DFT results

The (11-20) surface of La2CoNiO6 [R-3] (10.9 Å film) was studied in HSE12s (remark: doubtful: this k-mesh is coarse for a metal), where its WF equals 6.3 eV.

A sheet of NiSe [P-3m1] (1 layer) was studied in LDA, where its WF equals 4.7 eV.

Within PBEsol, a (110) film of TiNb (approximately 14 Å thick, with Fe on the outermost Nb sites) is found to have a WF of 4.0 eV.

the Pd₂CuIn (100) surface [I4/mmm] (6.1 Å thin film) was studied in optB88-vdW, where its WF equals 4.7 eV.

the Li₂CaGe (110) surface [Fm-3m] (11.6 Å thin film) was studied in PBEsol (remark: doubtful), where its WF equals 3.0 eV.

the Pd₅Au₂Zn₂ (010) surface [C2/m] (4.0 Å thin film) was studied in HSE06, where its WF equals 5.0 eV.

Within v2-sregTM, the Li₂PtAl (110) surface [F-43m] (10.6 Å thin film) is found to have a WF of 3.8 eV.

Within PBEsol, the MnCo₅Ga₂ (100) surface [I4/mmm] (6.0 Å thin film) is found to have a WF of 4.9 eV.

A sheet of HgTlF₆ [P-1] (2-layer) was studied in rev-vdW-DF2, where its WF equals 9.1 eV.

Within optB88-vdW, the RhPtNi₂ (100) surface [I-4m2] (5.5 Å thin film) is found to have a WF of 5.2 eV.

The (110) surface of ScTa4Fe5 [P4/mmm] (4.3 Å film) was studied in HSE06 (remark: doubtful), where its WF equals 4.4 eV.

Within HSE06, the Zr₂TiN (11-20) surface [P6₃/mmc] (6.3 Å thin film) is found to have a WF of 3.0 eV.

The (110) surface of RuPdGa2 [P4/mmm] (6.5 Å film) was studied in PBEsol, where its WF equals 4.8 eV.

A (100) film of Ca₃Mg₂Al₇ (thickness ≈ 14 Å, indices referred to the ordered cell, Cd substituted for the outermost Al) was studied in r2SCAN (remark: doubtful: a label or description may not fit the structure that was computed), where its WF equals 3.5 eV.

Within HSEsol, the MoCo₅ (10-10) surface [P-62m] (3.8 Å thin film) (remark: doubtful) is found to have a WF of 4.1 eV.

Within r2SCAN, the (110) surface of MnCoPtAl [F-43m] (6.3 Å film) is found to have a WF of 4.7 eV.

Within MS0, the Mg₇In₂ (11-20) surface [P-31m] (8.3 Å thin film) (remark: doubtful: the cells may differ in a second way, such as a distortion that only some of them made, so their differences needn't come from the stated change) is found to have a WF of 3.6 eV.

The (100) surface of CaFeIrP2 [I-4m2] (5.8 Å film) was studied in r2SCAN (remark: doubtful: the cells may differ in a second way, such as a distortion that only some of them made, so their differences needn't come from the stated change), where its WF equals 4.1 eV.

Within LDA, the MnFe₂ (001) surface [Fmmm] (6.0 Å thin film) is found to have a WF of 5.0 eV.

the Pt₃Ag₂ (10-11) surface [R-3m] (7.2 Å thin film) was studied in HSE06, where its WF equals 5.1 eV.

The (100) surface of Mg5Sb [Cmmm] (8.9 Å film) was studied in r2SCAN, where its WF equals 3.8 eV.

Within PBEsol, the ZrAuGa (11-20) surface [P-6m2] (8.7 Å thin film) is found to have a WF of 4.6 eV.

Within PBEsol, the Ti₄In₂C (001) surface [I4₁/amd] (19.1 Å thin film) is found to have a WF of 4.0 eV.

Within HSE06, the (100) surface of TaFeSi [Pnma] (6.1 Å film) is found to have a WF of 4.8 eV.

the VMo₂ (010) surface [P2₁/m] (10.9 Å thin film) was studied in PBEsol, where its WF equals 4.7 eV.

Within PBEsol+D3, a (010) film of AuAg₄Sn (thickness ≈ 9 Å, indices referred to the ordered cell, Ga substituted for the outermost Sn) is found to have a WF of 4.3 eV.

Within r2SCAN+D3(BJ), the Y₃PSe₂ (10-10) surface [P-3m1] (13.8 Å thin film) is found to have a WF of 3.4 eV.

the Nb₂Rh (100) surface [I4/mcm] (6.2 Å thin film) was studied in PBEsol, where its WF equals 4.0 eV.

The (100) surface of LaZrSi [P4/nmm] (10.6 Å film) was studied in r2SCAN, where its WF equals 3.2 eV.

As incorporated on the S sublattice (next to 1 Re and 2 W) in a sheet of TaWReS₆ (sublattice concentration 1/30) was studied in r2SCAN, where its WF equals 5.8 eV.

the Ni₈Sn₂Sb (001) surface [Immm] (16.4 Å thin film) was studied in PBEsol, where its WF equals 4.6 eV.

Within r2SCAN, the TiCo (001) surface [Cmcm] (4.0 Å thin film) is found to have a WF of 4.1 eV.